Calculated properties

Calculations on KZn₂(BO₃)Cl₂ (space group R32) with HSE06, on the structure from r2SCAN, of the electrons alone, at long wavelengths yield a HSE06 birefringence of 0.001 and a HSE06 refractive index of 1.526.
With r2SCAN, we obtain for LuTiTaO₆(011) surface (space group P2₁/c) a surface energy σ of 1.2 J/m2.
Calculations on HgGa₂GeAs₄ (space group I4̄2m) with evGW0 yield a theoretical bandgap of 0.5 eV.
Calculations on Cs2PaF6 (space group Cmcm) with r2SCAN+rVV10 yield an enthalpy of formation of -3.7 eV/atom.
Calculations on zinc blende CaS with HSE06 yield a theoretical smallest direct gap of 4.76 eV. In experiments on CaS (Fm-3m), the smallest direct gap is 5.3 eV.
With r2SCAN, we obtain for LiSr₃Ti₅Ta₃O₂₁ (space group Cmc2₁) a net magnetization of 0.0 Bohr magnetons per atom.
Calculations on Li₂PdGa (space group F4̄3m) with r2SCAN yield an enthalpy of formation of -0.5 eV/atom.
Calculations on Sc₂ZrN₃ (space group Immm) with phonons alone in r2SCAN, at 300 K yield an electron mean free path λ at room temperature (r2SCAN, with any SOC correction) of 12.9 nm and a resistivity due to phonon scattering at room temperature, calculated with the r2SCAN functional and any correction for spin-orbit interaction of 11.18 μΩ·cm.